Computed values

Task: estimate the the relaxation of a second structure type (r2SCAN) result for chalcopyrite CdGeP2 (I-42d).
Answer: DFT band gap change on transformation to the α-NaFeO₂-type structure -1.25 eV and volumetric change ΔV/V on adopting the α-NaFeO₂ structure type -17.9 %

Task: estimate the the relaxation of a second structure type (r2SCAN) result for ZnBeSe₂ (No. 122).
Answer: DFT band gap change on transformation to the α-NaFeO₂-type structure -3.15 eV and volumetric change ΔV/V on adopting the α-NaFeO₂ structure type -15.0 %